MoSbF6 (P-3) was studied in GGA-PBEsol (remark: not the ground state), where its mean atomic volume equals 16.3 Å3/atom. Within GGA-PBEsol, HfMn2P2 (No. 139) is found to have a mean atomic volume of 12.7 Å3/atom. Within PET-OMat-S (machine-learned potential), cubic perovskite calcium manganate (remark: not the ground state) is found to have a mean atomic volume of 11.0 Å3/atom. SnPb3S2SeTe (I4mm) was studied in GGA-PBEsol, where its mean atomic volume equals 28.1 Å3/atom.